Formula & Space group & Functional & Remark & Mixing energy relative to Mg3Al2N4 and Zn3Al2N4 in the C2/c structure [meV/atom] \\
\hline
Al4Zn5MgN8 & C2, #5 & r²SCAN & doubtful: the cell and its end members may not have kept one structure & 17.65 \\
Al4ZnMg5N8 & P1, #1 & PBE+D3 & doubtful: it includes the strain energy of another functional's geometry & 11.75 \\